formula; symmetry; system; observed; theory; remark; result
Cs2PdO2; Immm; -; -; PBEsol; -; volume 20 Å^3/atom
Fe4Si3Ge3; C222; under uniaxial strain of -1.5% in the [001] direction; -; HSE06; -; theoretical E_gap 0.7 eV
FeCoAl4O8; F-43m; -; -; revTPSS; not the ground state; "density of states within about 0.4 eV of the Fermi energy 0.252 states/eV per atom; electron spin polarization in an energy window around E_F -100 %; largest local magnetic moment (spin contribution) 3.496 μB"
Hf3FeCo2; P-3m1; -; -; r²SCAN; doubtful: it includes the strain energy of another functional's geometry; heat of formation -0.4 eV per atom
magnesium metagermanate ilmenite; -; under uniaxial strain of -1% in the [1-100] direction; -; optPBE-vdW; -; effective mass of electrons 0.34 m_e
Hf4CN3; Cmmm; with the lattice vectors of Ti4CN3; -; r²SCAN; -; density of states within about 0.2 eV of the Fermi energy 0.213 states/eV per atom
rutile niobium dioxide; P42/mnm; -; NbO2 (I41/a): band gap 0.88 eV; HISS; -; theoretical E_gap 0.0 eV
C12H4P2Se2; P-1; at 4 GPa; -; HSEsol; -; theoretical E_gap 0.9 eV
Cd2Zn2Se3Te; C2; (001) in-plane biaxial strain of -1%; -; HSE06; -; "longest Zn–neighbour distance in the first coordination sphere 2.637 angstrom; out-of-plane strain ε_⊥ for the (001) orientation 1.030 %"
Cd2Ga2Sn3; P1; -; -; HSE06; doubtful: it includes the strain energy of another functional's geometry; relative energy vs. the P-1 ordering with 50% heteroatomic pairs 1.632 meV/atom
YSc2AlC; P4/mmm; -; -; MACE-MPA-0 (machine-learned potential); -; heat of formation -0.5 eV per atom
Sn3S4Te2; P-3m1; -; -; HSE06; -; theoretical E_gap 0.0 eV
ZnIn2CdF6; P4/mmm; at 3 GPa; -; r²SCAN; -; theoretical E_gap 3.1 eV
LiGa3As2Se2; P-4m2; -; -; r²SCAN; -; "density 4.730 g/cm^3; mean nearest-neighbour (NN) spacing 2.453 angstrom; length of lattice vector a 3.980 angstrom; c-axis length 11.61 angstrom; average nearest-neighbor distance at the 4-coordinate Li site 2.521 angstrom"
Mg3SnSe4; I-42m; -; -; r²SCAN; doubtful; effective mass of electrons 0.58 m_e
IrPtGe2Si2; R-3m; (0001) in-plane biaxial strain of +2.4%; -; r²SCAN; -; out-of-plane strain ε_⊥ for the (0001) orientation -2.780 %
PtCu5Al4; P3m1; -3.6% biaxial strain in the (0001) plane; -; BLYP; doubtful; density of states within about 0.2 eV of the Fermi energy 0.300 states/eV per atom
Hf2ZrPd4Ge2Si2; Immm; -; -; r²SCAN; -; volume 16 Å^3/atom
CuSbN2; I-42d; -; -; PBEsol; -; "stiffness matrix element C44 56.55 GPa; Voigt-Reuss-Hill Poisson ratio ν_VRH 0.368; longitudinal sound speed in the polycrystalline material 5.441 km s⁻¹; isotropic aggregate V_S 2.487 km s⁻¹; θ_D from the mean sound velocity 353.3 K"
MgZn7O8; Cm; +1.6% (100) biaxial strain, out-of-plane dimension fixed; -; r²SCAN; -; effective mass of electrons 0.21 m_e
Pb6CdSTe6; R3m; (0001) in-plane biaxial strain of +1%; -; r²SCAN; -; "length of lattice vector a 4.564 angstrom; c-axis length 76.55 angstrom; density 7.766 g/cm^3; mean nearest-neighbour (NN) spacing 3.177 angstrom; shortest bond length from Cd to its first coordination sphere 3.096 angstrom; longest Cd–neighbour distance in the first coordination sphere 3.100 angstrom"
Pt4MgGa5; Cm; -; -; MS-B86bl; -; density of states within about 0.2 eV of the Fermi energy 0.254 states/eV per atom
MoNb6Au; Amm2; -; -; r²SCAN; -; theoretical E_gap 0.0 eV
TaCo4Al5; P4/mmm; -; -; HSE06; without LO-TO splitting; highest phonon wavenumber at q = 0 (without LO–TO splitting) 445 cm-1
AgCdHgBSe4; I-4; +3% uniaxial strain along [100], other dimensions held; -; GW (G0W0 from r²SCAN); -; theoretical E_gap 0.6 eV
V2SiGe; Pmmm; -; -; PET-OMAD-S (machine-learned potential); -; "G_VRH 73.87 GPa; isotropic Young's modulus in the Voigt–Reuss–Hill (VRH) scheme 193.6 GPa; Voigt-Reuss-Hill Poisson ratio ν_VRH 0.311; longitudinal sound speed in the polycrystalline material 6.516 km s⁻¹; isotropic aggregate V_S 3.415 km s⁻¹; θ_D from the mean sound velocity 480.2 K"
SrMn3O4; Cmmm; -; -; PBEsol; -; heat of formation -1.7 eV per atom
Sr2CoSbO6; I4/m; with the lattice vectors of Sr2CoBiO6; -; BLYP; -; "density of states within about 0.2 eV of the Fermi energy 0.702 states/eV per atom; electron spin polarization in an energy window around E_F -76.62 %; largest local magnetic moment (spin contribution) 2.760 μB"
NaLiSn2Cl6; R3; -; -; r²SCAN; -; volume 28 Å^3/atom
GeSnS2Se2; Cm; on the lattice of TiSnS2Se2; -; HSE06+D3(BJ); -; theoretical lowest direct band-gap energy E_dir 1.360 eV
ZnHg2Te3; Cmc21; on the lattice of CdHg2Te3; -; r²SCANh; -; theoretical E_gap 0.5 eV
SrLiSn; P-6m2; -; -; PBEsol; -; volume 28 Å^3/atom